First-principles data

Formula & Symmetry & Case & Theory & Calculated E_g (direct) [eV] \\
\hline
NaLaZr2O6 & Amm2, no. 38 & - & DFT-r2SCAN & 4.214 \\
ZrSn3Se8 & P-3m1, no. 164 & -1.5% biaxial strain in the (0001) plane & PBE0@PBE & 2.055 \\